Computed values

## additional Sn atom in F-doped silica glass (SiOF) with 7% F, EF at midgap
DFT-r2SCAN results
remark: not checked against measurements; the glass is a bond-switching model
preferred charge state: 1 e

## an extra Ba atom in organosilicate glass (SiCOH) with one methyl group to each Si, Fermi level at mid-gap
DFT-r2SCAN results
remark: not checked against measurements; the glass is a bond-switching model
preferred charge state: 2 e

## added Co atom in a-InGaZnO4, EF at midgap
DD-PBE0 on r²SCAN geometries results
remark: not checked against measurements; a learned potential made the glass
preferred charge state: 2 e

## single Li impurity in porous organosilicate glass (SiCOH) with methyl groups numbering two-thirds of the Si atoms, EF at midgap
r²SCAN+rVV10 on r²SCAN geometries results
remark: not checked against measurements; the glass is a bond-switching model
preferred charge state: 1 e

## added Li atom in a-Al2SiO5, EF at midgap
HSE06 on r²SCAN geometries results
remark: not checked against measurements; a learned potential made the glass
preferred charge state: 1 e

## extra Cu atom in methyl-doped organosilicate glass (SiCOH) at one CH3 to three Si, EF at midgap
DFT-r2SCAN results
remark: not checked against measurements; the glass is a bond-switching model
preferred charge state: 1 e

## an extra Mo atom in amorphous SiO2, Fermi level at mid-gap
PBEsol on r²SCAN geometries results
remark: not checked against measurements; a learned potential made the glass; this method may prefer other sites
preferred charge state: 1 e

## added K atom in a-CaMgSi2O6, EF at midgap
DFT-r2SCAN results
remark: not checked against measurements; a learned potential made the glass
preferred charge state: 1 e